First-principles data

* Im-3m Li(100) grown on Pm-3n Nb3Au(100): r²SCAN+rVV10 work of separation per unit area 2.23 J/m^2, d_min (film–substrate) 2.56 angstrom, contact potential difference (CPD) -1.48 eV
* P6_3/mmc Zr2InN(0001)/Fm-3m CdF2(111) interface: r²SCAN+rVV10 with HSE06 band edges (remark: this method failed a lab check: a barrier's change between two metals on one substrate) n-type barrier height 0.304 eV, p-type barrier height 4.92 eV
* P6/mmm LaCu2(0001) on Fm-3m SrO(100), fit 2: r²SCAN+rVV10 d_min (film–substrate) 2.06 angstrom, interface dipole potential 2.82 eV
* Fm-3m Cu(110)/F-43m GaSb(110) interface: r²SCAN+rVV10 with HSE06 band edges (remark: this method failed a lab check: a barrier's change between two metals on one substrate) n-type barrier height 0.375 eV, p-type barrier height 0.240 eV; vs experimental value: Cu on GaSb: Schottky barrier for electrons = 0.47 eV (300 K, n-type, highest reported value)
* GaAs/AlP on AlP(110): HSE06 + SOC conduction band offset (AlP relative to GaAs) -0.366 eV, valence band offset (GaAs relative to AlP) 1.38 eV, calculated bandgap of GaAs 1.24 eV, calculated bandgap of AlP 2.25 eV
* Sr4Cd4SbAs3F4 in P4mm: HSE calculated Eg^SOC 1.49 eV
* P6_3/mmc BN(0001) grown on P6_3/mmc WS2(0001), coincidence cell 2: r²SCAN+rVV10 work of separation per unit area 0.372 J/m^2, d_min (film–substrate) 3.23 angstrom, interface dipole potential -0.155 eV
* rhombohedral YZr4N2 in R-3m: r²SCAN calculated electronic band gap 0.0 eV
* P6_3/mmc Ti2InN(10-10) grown on F-43m BP(110): r²SCAN+rVV10 (remark: this method failed a lab check: work of separation) work of separation per unit area 1.65 J/m^2
* Pnma SrSnO3(010) on Pm-3m KZnF3(100): r²SCAN+rVV10 work of separation per unit area 2.19 J/m^2, d_min (film–substrate) 1.93 angstrom, interface dipole potential -1.41 eV
* F-43m ZnS(110)/Pnma GeSe(001): r²SCAN+rVV10 with HSE06 band edges valence band offset (ZnS relative to GeSe) -1.22 eV, conduction band offset (ZnS relative to GeSe) 0.852 eV
* GdSi2 on Si(110): r²SCAN with HSE06 band edges (remark: 4f levels left out) n-type barrier height 0.764 eV, p-type barrier height 0.355 eV; vs experimental value: GdSi2 on Si: Schottky barrier for electrons = 0.37 eV (n-type Si), Schottky barrier for holes = 0.71 eV (p-type Si, polycrystalline hexagonal silicide)
* Fm-3m LiCl(100)/P-6m2 InSe(0001): r²SCAN+rVV10 with HSE06 band edges valence band offset (LiCl relative to InSe) -2.30 eV, conduction band offset (LiCl relative to InSe) 4.49 eV
* Pm-3m Ca3BiN(100) on Pca21 ZrO2(100): r²SCAN+rVV10 work of separation per unit area 1.78 J/m^2, d_min (film–substrate) 1.95 angstrom, interface dipole potential -1.25 eV
* AlAs0.375Sb0.625/Hg0.3125Zn0.6875Te on ZnTe(110): HSE06 + SOC valence band offset (AlAs0.375Sb0.625 relative to Hg0.3125Zn0.6875Te) -0.0891 eV, calculated bandgap of AlAs0.375Sb0.625 1.47 eV, calculated bandgap of Hg0.3125Zn0.6875Te 1.12 eV
* Fm-3m KI(110) on P63/mmc K3P(0001): r²SCAN+rVV10 with HSE06 band edges valence band offset (KI relative to K3P) -3.44 eV, conduction band offset (KI relative to K3P) 0.400 eV
* tetragonal RbScSiO4 in I-4: r²SCAN mass per unit volume 2.82 g/cm3, energy relative to competing phases 81 meV per atom, cohesive energy 6.03 eV per atom
* interface of Zn0.9375Mg0.0625Se with Al0.75Ga0.25P, pseudomorphic on GaAs0.4375P0.5625(110): HSE06 + SOC (remark: this method failed a lab check: barrier for electrons) conduction band offset (Al0.75Ga0.25P relative to Zn0.9375Mg0.0625Se) -0.103 eV
* Cmcm YSi(010) grown on P4_2/mnm GeO2(100): r²SCAN+rVV10 (remark: this method failed a lab check: work of separation) work of separation per unit area 2.54 J/m^2
* I4_1/amd YSi2(001) grown on Fm-3m SrO(100): r²SCAN+rVV10 d_min (film–substrate) 1.68 angstrom, interface dipole potential 2.44 eV
* Aea2 Si2CN4(100) on Fm-3m PbSe(110): r²SCAN+rVV10 work of separation per unit area 0.585 J/m^2, d_min (film–substrate) 2.29 angstrom, interface dipole potential 1.14 eV
* Im-3m Fe(110) grown on F-43m AlSb(110): r²SCAN+rVV10 (remark: this method failed a lab check: work of separation) work of separation per unit area 2.27 J/m^2
* R32 Ni3Se2(10-11) grown on P4_2/mnm SnO2(110): r²SCAN+rVV10 d_min (film–substrate) 1.90 angstrom, interface dipole potential -1.39 eV
* P6_3/mmc RhTe(10-11) grown on P6_3mc AlN(10-10): r²SCAN+rVV10 d_min (film–substrate) 2.20 angstrom, interface dipole potential 0.571 eV